Calculated properties

* isolated slab with 6 metal-atom layers built from bulk ferroelectric Pca21 ZrO2 in the (001) orientation, polar axis c, with 2 × (OH⁻ added on the positive face and H⁺ added on the negative face) per 27 Å² cell, faces named by its polarization as cut: LDA on r²SCAN+rVV10 geometries (remark: not checked against measurements; the film left that phase as it relaxed, and what it became depends on the search) surface excess energy per unit area relative to the parent crystal and gaseous H2O at 0 K, averaged over both sides 0.217 J m-2, E − E_ref (ref.: bulk monoclinic P21/c with isolated H2O at 0 K) 100.3 meV per cation
* isolated slab with 8 metal-atom layers built from bulk ferroelectric Pca21 Hf0.5Zr0.5O2 in the (001) orientation, polar axis c, Hf and Zr in alternate planes, with 2 H2O taken up on each face per 26 Å² cell, faces named by its polarization as cut: r²SCAN+rVV10 (remark: not checked against measurements; the film left that phase as it relaxed, and what it became depends on the search) surface excess energy per unit area relative to the parent crystal and gaseous H2O at 0 K, averaged over both sides -0.116 J m-2, E − E_ref (ref.: bulk monoclinic P21/c with isolated H2O at 0 K) 15.5 meV per cation
* isolated slab with 5 metal-atom layers built from bulk ferroelectric Pca21 HfO2 in the (111) orientation, polar axis c, with 5 H2O taken up on each face per 45 Å² cell: r²SCAN on r²SCAN+rVV10 geometries (remark: not checked against measurements; includes the effect of the field from its faces' net charge) surface excess energy per unit area relative to the parent crystal and gaseous H2O at 0 K, averaged over both sides -0.406 J m-2, E − E_ref (ref.: bulk monoclinic P21/c with isolated H2O at 0 K) -52.2 meV per cation